Calculated properties

the gas-phase ligand exchange Rh(CH2CHCH2)3 + SiH2Cl2 → Rh(CH2CHCH2)2Cl + SiH2ClCH2CHCH2
functional: transition-state theory with Eckart tunneling on PBE0-D3(BJ)//ωB97X-D3(BJ)
remark: not checked against measurements; part of the path wasn't followed, so the barrier may be higher
decadic logarithm of the reaction rate constant in cm³ per molecule per second at 100 °C in the high-pressure limit: -25.5
decadic logarithm of the reaction rate constant in cm³ per molecule per second at 200 °C in the high-pressure limit: -23.4
decadic logarithm of the reaction rate constant in cm³ per molecule per second at 300 °C in the high-pressure limit: -22.0
decadic logarithm of the reaction rate constant in cm³ per molecule per second at 400 °C in the high-pressure limit: -21.0